Calculated properties

BiCuO2 (No. 194); HLE16; hole effective mass m_h* harmonically averaged over directions: 1.706 m0
Y2H2SOSe2 (No. 6); LDA; hole effective mass m_h* harmonically averaged over directions: 0.731 m0
SnZnSe2 (Cm); BEEF-vdW; hole effective mass m_h* harmonically averaged over directions: 0.869 m0
RbPbIrH6 (P3m1); PBEsol; hole effective mass m_h* harmonically averaged over directions: 1.482 m0; shear modulus (VRH average): 9.94 GPa; VRH Young's modulus: 25.43 GPa; single-crystal elastic constant C11: 52.27 GPa; single-crystal elastic constant C12: 20.42 GPa
NaBaAlH6 (No. 216); LDA; hole effective mass m_h* harmonically averaged over directions: 0.647 m0
Ba2CaBi2 (No. 164); HSE06; hole effective mass m_h* harmonically averaged over directions: 0.186 m0; enthalpy of mixing ΔH_mix from the P-3m1 end members Ba3Bi2 and Ca3Bi2: 62.44 meV/atom
CsKS2 (No. 44); r2SCAN+D3(BJ) (remark: doubtful); hole effective mass m_h* harmonically averaged over directions: 2.334 m0
Lu4S3O4 (Amm2); optB88-vdW; hole effective mass m_h* harmonically averaged over directions: 0.794 m0
KSnH (P21/m); r2SCAN; hole effective mass m_h* harmonically averaged over directions: 0.497 m0
Au2Al2S2TeSe (No. 1); TASK; hole effective mass m_h* harmonically averaged over directions: 0.592 m0
Li4CuNF2 (Immm); AK13; hole effective mass m_h* harmonically averaged over directions: 1.133 m0
Na3Ag3Sb2 (No. 166); r2SCAN; hole effective mass m_h* harmonically averaged over directions: 0.287 m0
MgZnPb2Br8 (No. 12); LDA; hole effective mass m_h* harmonically averaged over directions: 0.654 m0; highest zone-center phonon frequency of the computed cell: 252.8 cm-1; enthalpy of mixing ΔH_mix from the P2/m end members MgPbBr4 and ZnPbBr4: 0.200 meV/atom
Cd5Hg2S6Se (No. 44); vdW-DF-C09; hole effective mass m_h* harmonically averaged over directions: 0.194 m0
AgGeTaO5 (No. 15); v2-sregTM (remark: doubtful); hole effective mass m_h* harmonically averaged over directions: 4.514 m0
Al6PAs3Sb2 (No. 156); PBEsol; hole effective mass m_h* harmonically averaged over directions: 0.268 m0; shear modulus (VRH average): 34.73 GPa; VRH Young's modulus: 88.63 GPa; single-crystal elastic constant C11: 116.6 GPa; single-crystal elastic constant C12: 44.81 GPa
BaSr3S4 (No. 65); PBEsol; hole effective mass m_h* harmonically averaged over directions: 0.515 m0; shear modulus (VRH average): 31.73 GPa; VRH Young's modulus: 78.89 GPa; Poisson's ratio (Hill): 0.243; v_L (polycrystal): 4.877 km/s
PbZnS2 (No. 31); PBEsol; hole effective mass m_h* harmonically averaged over directions: 0.786 m0
MgZnSe2 (No. 26); MS0; hole effective mass m_h* harmonically averaged over directions: 0.464 m0
MgAgScTe3 (No. 8); r2SCAN (remark: doubtful); hole effective mass m_h* harmonically averaged over directions: 0.960 m0
Sb3AlPAs3 (No. 160); r2SCAN (remark: doubtful: it relaxed to a cell whose proportions differ from the given one's by over 8%); hole effective mass m_h* harmonically averaged over directions: 0.515 m0
ZrSi2C3 (No. 44); AM05 (remark: doubtful: the gap is so narrow that the bands may be inverted); hole effective mass m_h* harmonically averaged over directions: 0.790 m0
YCO3F (No. 189); r2SCAN (remark: doubtful); hole effective mass m_h* harmonically averaged over directions: 2.081 m0
LiScCl4 (No. 10); r2SCAN (remark: doubtful); hole effective mass m_h* harmonically averaged over directions: 2.152 m0
Ag2TaNb5O16 (No. 1); PBEsol; hole effective mass m_h* harmonically averaged over directions: 2.138 m0; shear modulus (VRH average): 43.36 GPa; VRH Young's modulus: 117.0 GPa; Poisson's ratio (Hill): 0.349; v_L (polycrystal): 5.469 km/s
Cs2NiF5 (No. 123); HISS; hole effective mass m_h* harmonically averaged over directions: 1.725 m0; shear modulus (VRH average): 14.18 GPa; VRH Young's modulus: 35.74 GPa; highest zone-center phonon frequency of the computed cell: 609.6 cm-1; maximum local spin moment: 0.883 μB; Poisson's ratio (Hill): 0.260
Ba2PbSiSe6 (No. 5); PBEsol (remark: doubtful: the gap is so narrow that the bands may be inverted); hole effective mass m_h* harmonically averaged over directions: 0.857 m0
Hg2InAlI4 (P1); PBEsol; hole effective mass m_h* harmonically averaged over directions: 0.428 m0
Sc2InYN4 (P4mm); TASK; hole effective mass m_h* harmonically averaged over directions: 0.429 m0
BaZnH2O2At2 (No. 8); rMGGAC (remark: doubtful); hole effective mass m_h* harmonically averaged over directions: 1.180 m0
Ca2Zn5O7 (No. 160); r2SCAN; hole effective mass m_h* harmonically averaged over directions: 1.007 m0
KC2S2 (I4/mmm); MS0; hole effective mass m_h* harmonically averaged over directions: 1.183 m0